First-principles data

r2SCAN-D4//ωB97X-D3(BJ) gives the dissociative (e,2e) reaction of gas-phase AlCl(PH3) leading to neutral Al(PH3) and the Cl⁺ ion (remark: not checked against measurements) a 0 K thermochemical threshold energy of 17.84 eV.
PBE0-D3(BJ)//ωB97X-D3(BJ) gives the gas-phase dissociative ionization e⁻ + Sn(nBu)Cl2 → SnCl2⁺ + nBu + 2 e⁻ (remark: not checked against measurements) a 0 K thermochemical threshold energy of 10.77 eV.
r2SCAN-D4//ωB97X-D3(BJ) gives the gas-phase DI channel e⁻ + ZrI$_2$ → 2e⁻ + ZrI⁺ + I (remark: not checked against measurements) a 0 K thermochemical threshold energy of 10.36 eV.
ωB97M-V//ωB97X-D3(BJ) predicts that the gas-phase dissociative electron attachment e⁻ + MoF2Cl3 → MoF2Cl2⁻ + Cl (remark: not checked against measurements) has a 0 K thermochemical threshold energy of -0.54 eV.
ωB97M-V//ωB97X-D3(BJ) gives the gas-phase reaction e + AlHBr$_2$ → AlHBr + Br⁺ + 2e (remark: not checked against measurements) a 0 K thermochemical threshold energy of 16.01 eV.
ωB97M-V//ωB97X-D3(BJ) predicts that the dissociative attachment of a free electron to SF$_2$ (gas phase, products SF⁻ and F) (remark: not checked against measurements) has a 0 K thermochemical threshold energy of 1.65 eV.
ωB97M-V//ωB97X-D3(BJ) gives the gas-phase DI process e⁻ + Ru(PF$_3$)$_4$ → 2e⁻ + Ru(PF$_3$)$_3$⁺ + PF$_3$ (remark: not checked against measurements) a 0 K thermochemical threshold energy of 9.04 eV.
B2GP-PLYP-D3(BJ)//ωB97X-D3(BJ) predicts that the CCl$_2$ + O⁻ channel of DEA to gaseous COCl$_2$ (remark: not checked against measurements) has a 0 K thermochemical threshold energy of 5.81 eV.
ωB97M-V//ωB97X-D3(BJ) gives the gas-phase dissociative ionization e⁻ + AlH2(SMe) → AlH(SMe) + H⁺ + 2 e⁻ (remark: not checked against measurements) a 0 K thermochemical threshold energy of 17.08 eV.
B2GP-PLYP-D3(BJ)//ωB97X-D3(BJ) predicts that the gas-phase dissociative electron attachment e⁻ + Ti(vinyl)Cl3 → Ti(vinyl)Cl2⁻ (rearranged) + Cl (remark: not checked against measurements) has a 0 K thermochemical threshold energy of 2.71 eV.
r2SCAN-D4//ωB97X-D3(BJ) gives the gas-phase dissociative electron attachment e⁻ + GaMeBr2 → GaBr2 + CH3⁻ (remark: not checked against measurements) a 0 K thermochemical threshold energy of 2.99 eV.
ωB97M-V//ωB97X-D3(BJ) predicts that the gas-phase dissociative ionization e⁻ + IrCp(CO)(py) → IrCp(py) + CO⁺ + 2 e⁻ (py: pyridine) (remark: not checked against measurements) has a 0 K thermochemical threshold energy of 15.22 eV.
ωB97M-V//ωB97X-D3(BJ) gives the gas-phase dissociative electron attachment e⁻ + Rh(EtCp)(C2H4) → Rh(C2H4)⁻ + EtCp (remark: not checked against measurements; spin-contaminated) a 0 K thermochemical threshold energy of 2.86 eV.
CCSD(T)//ωB97X-D3(BJ) gives the gas-phase dissociative electron attachment e⁻ + SeH(NMe2) → SeH⁻ + NMe2 (remark: not checked against measurements) a 0 K thermochemical threshold energy of -0.07 eV.
r2SCAN-D4//ωB97X-D3(BJ) predicts that the YCl$_3$⁻ + H$_2$O channel of dissociative attachment to YCl$_3$(OH$_2$) in the gas phase (remark: not checked against measurements) has a 0 K thermochemical threshold energy of -0.42 eV.
ωB97M-V//ωB97X-D3(BJ) gives the gas-phase dissociative electron attachment e⁻ + GeCl3Br → GeCl2Br⁻ + Cl (remark: not checked against measurements) a 0 K thermochemical threshold energy of -0.15 eV.
CCSD(T)//ωB97X-D3(BJ) predicts that the dissociative attachment of a free electron to SnCl(NH$_2$)$_2$ (gas phase, products Sn(NH$_2$)$_2$⁻ and Cl) (remark: not checked against measurements) has a 0 K thermochemical threshold energy of 1.89 eV.
PBE0-D3(BJ)//ωB97X-D3(BJ) gives the gas-phase dissociative ionization e⁻ + C7F8 → C6F5 + CF3⁺ + 2 e⁻ (parent molecule: octafluorotoluene) a 0 K thermochemical threshold energy of 13.50 eV.
r2SCAN-D4//ωB97X-D3(BJ) gives the gas-phase reaction e + RuHCl$_3$ → RuHCl$_2$ + Cl⁺ + 2e (remark: not checked against measurements; a ground state's spin is unsure) a 0 K thermochemical threshold energy of 15.68 eV.
PBE0-D3(BJ)//ωB97X-D3(BJ) gives the dissociative (e,2e) ionization of gas-phase MoO(NH$_2$)$_2$ to NH$_2$⁺ and neutral MoO(NH$_2$) (remark: not checked against measurements; a ground state's spin is unsure) a 0 K thermochemical threshold energy of 14.53 eV.
r2SCAN-D4//ωB97X-D3(BJ) predicts that the gas-phase dissociative ionization e⁻ + Rh(allyl)(CO)2 → Rh(CO)2 + allyl⁺ + 2 e⁻ (remark: not checked against measurements) has a 0 K thermochemical threshold energy of 11.47 eV.
PBE0-D3(BJ)//ωB97X-D3(BJ) predicts that the gas-phase DI channel e⁻ + VH$_2$ → 2e⁻ + VH⁺ + H (remark: not checked against measurements) has a 0 K thermochemical threshold energy of 9.45 eV.
PBE0-D3(BJ)//ωB97X-D3(BJ) predicts that the gas-phase dissociative electron attachment e⁻ + Mg(iPr-amd)2 → Mg(iPr-amd)⁻ + iPr-amd (iPr-amd: N,N'-diisopropylacetamidinato) (remark: not checked against measurements) has a 0 K thermochemical threshold energy of 3.97 eV.
r2SCAN-D4//ωB97X-D3(BJ) predicts that the gas-phase ion-pair dissociation e⁻ + SiFBrI$_2$ → SiFBrI⁺ + I⁻ + e⁻ (remark: not checked against measurements) has a 0 K thermochemical threshold energy of 7.76 eV.
B2GP-PLYP-D3(BJ)//ωB97X-D3(BJ) predicts that the gas-phase DI channel e⁻ + IrOF$_4$ → 2e⁻ + IrOF$_3$⁺ + F (remark: not checked against measurements) has a 0 K thermochemical threshold energy of 14.06 eV.
r2SCAN-D4//ωB97X-D3(BJ) gives the gas-phase dissociative ionization e⁻ + SnHMe → SnMe + H⁺ + 2 e⁻ (remark: not checked against measurements) a 0 K thermochemical threshold energy of 16.14 eV.
CCSD(T)//ωB97X-D3(BJ) gives the gas-phase DI channel e⁻ + NbOF$_3$ → 2e⁻ + NbOF$_2$⁺ + F (remark: not checked against measurements; some of this molecule's thresholds have a large triples correction) a 0 K thermochemical threshold energy of 15.03 eV.
r2SCAN-D4//ωB97X-D3(BJ) gives the gas-phase ion-pair formation e⁻ + NiCl2(NMe3) → NiCl(NMe3)⁺ + Cl⁻ + e⁻ (remark: not checked against measurements) a 0 K thermochemical threshold energy of 7.26 eV.
CCSD(T)//ωB97X-D3(BJ) predicts that the gas-phase dissociative ionization e⁻ + SiH3(dmp) → SiH3⁺ + dmp + 2 e⁻ (dmp: 3-dimethylaminopropyl) (remark: not checked against measurements) has a 0 K thermochemical threshold energy of 11.75 eV.
B2GP-PLYP-D3(BJ)//ωB97X-D3(BJ) gives the gas-phase DI process e⁻ + MoCl(CO)$_4$ → 2e⁻ + MoCl(CO)$_3$⁺ + CO (remark: not checked against measurements) a 0 K thermochemical threshold energy of 9.60 eV.
ωB97M-V//ωB97X-D3(BJ) gives the gas-phase dissociative electron attachment e⁻ + GeMeEt → GeMe⁻ + C2H5 (remark: not checked against measurements) a 0 K thermochemical threshold energy of 1.84 eV.
r2SCAN-D4//ωB97X-D3(BJ) predicts that the Hf(OH)$_2$⁻ + OH channel of dissociative attachment to Hf(OH)$_3$ in the gas phase (remark: not checked against measurements) has a 0 K thermochemical threshold energy of 5.37 eV.